First-principles data

We ran rev-vdW-DF2 on a free-standing 2D crystal of GeSb₂Se₄ (bilayer, parallel stacking, Se over Sb) (remark: doubtful) and found that its WF is 4.71 eV.

We ran MACE-MPA-0 (machine-learned potential) on Pb3CdSe4 (C2/m) and found that its volume per atom is 28.4 A^3/atom.

When trigonal tantalum tungsten carbide TaWC₂ (P3m1, #156) is calculated with LDA, the ρ_calc is 12.40 g/cm3, the average nearest-neighbor distance is 2.016 Å, the lattice parameter along the a axis is 3.260 Å and the mean C–neighbor distance (4 nearest neighbors) is 2.041 Å.

We ran optB88-vdW on hexagonal aluminium antimonate (AlSbO₄) (P6₃mc, #186) and found that its volume per atom is 24.8 A^3/atom.